Simulation summary

ZnMe2 adsorbed on bare TiN(100), coverage 0.86 per nm², intact; r²SCAN+rVV10; min. d(Zn–N), adsorbate Zn to surface N: 2.07 angstrom; largest adsorption-induced change in Zn-C bond length: 0.069 angstrom